Calculated properties

copper (Cu) in Fm-3m, Si_Cu + B_i defect complex, supercell of 108 sites, pair distance 3.31 Å, 3 shared host neighbours, B with 6 neighbouring Cu by DFT-r2SCAN → change in relaxation volume upon pair formation 0.0 Å³, max. displacement of a matrix atom 0.21 Å, Si Bader charge 0.11 e, nearest Si–Cu separation 2.48 Å, offset Δr(Si) from the lattice site 0.07 Å, B Bader charge -0.25 e